DFT results

Calculations on a neutral Ag vacancy (next to 4 Ag and 4 Zn) in La3Ag3Zn8 (C2/m) (28-atom cell) with HSE06 yield a D(E) averaged from about 0.4 eV below to about 0.4 eV above EF of 0.484 states/eV per atom.
Calculations on the (100) surface of RbAg2Cl3 (Immm) (8.5 Å film) with HSEsol yield a calculated energy band gap of 3.12 eV.
Calculations on a (0 0 1)-oriented surface of Au2 Ca1 Mg4 (P42/mnm) (8.9 Å film) with r2SCAN yield a specific surface energy of 0.91 J/m^2.
With r2SCAN, we obtain for Hf_Nb in Al1 Cu3 Nb2 (P63/mmc) (1 in 12) (remark: doubtful: two programs disagree under PBEsol) a net spin magnetisation per cell of 11.05 Bohr magnetons.
With r²SCAN+SOC, we obtain for Al_i^{×} in Al1 In1 Sb2 (Pm) (48-atom cell, from the pure elements) (remark: doubtful: it includes the strain energy of another functional's geometry) a formation energy of 2.42 eV.
Calculations on Vac_Zn^{×} (13-fold site) in Ba1 La2 Zn3 (P4/mmm) (24-atom cell, from the pure elements) with PBEsol yield a formation energy of 0.80 eV.
With r2SCAN, we obtain for Bi_Fe^{×} in Bi1 Fe1 O4 (Cmmm) (24-atom cell) a D(E) averaged from about 0.4 eV below to about 0.4 eV above EF of 0.136 states/eV per atom, a DOS spin polarization near EF of -44.60 %, a net spin magnetisation per cell of 14.02 Bohr magnetons and a maximum site-projected spin moment of 4.012 Bohr magnetons.
Calculations on Mg2 N2 Zn1 (C2/m) with MACE-MPA-0 (machine-learned potential) (remark: doubtful: it relaxed to a cell whose proportions differ from the given one's by over 8%; without LO-TO splitting) yield a highest-frequency Γ mode without LO–TO splitting of 574 1/cm.
Calculations on Co2Pt2NiRh2 (Pm) with BEEF-vdW yield a D(E) averaged from about 0.4 eV below to about 0.4 eV above EF of 1.333 states/eV per atom, a DOS spin polarization near EF of -28.94 % and a maximum site-projected spin moment of 1.890 Bohr magnetons.
With PBEsol, we obtain for the (110) surface of BaYAg2 (P4/mmm) (10.6 Å film) a work function φ of 2.76 eV.
Calculations on PdAgF4 (P21/c) with SevenNet-l3i5 (machine-learned potential) yield a lowest Γ-point phonon frequency excluding acoustic modes (imaginary reported as negative) of 25.83 1/cm.
With HSE06, we obtain for Mo3 Nb2 W4 (P-3m1) a calculated energy band gap of 0.00 eV.